First-principles data

With r²SCAN+rVV10, we obtain for AgSbF6 (R-3) a volumetric mass density of 5.56 g/cc, an energy relative to competing phases of 8 meV per atom and a cohesive energy of the solid of 3.65 eV atom⁻¹. Measurements on AgSbF6 (KSbF6 type, cubic, Ia-3) find a density of 4.75 g/cm³ (pycnometry).